Calculated properties

ordered AlP0.75Sb0.25 (P1, no. 1), P-site Si (Si_P) (site 2 of 3), 1 in 12 | LDA (remark: doubtful) | cell spin magnetic moment: 0.199 μ_B | highest spin moment of any atom: 0.042 μ_B